Computed values

Calculations on a single Co atom adsorbed on Cu(111) at a biaxial strain of −1.5% with RPBE (remark: not checked against measurements) yield a minimum activation energy for surface diffusion by hopping of 0.036 eV.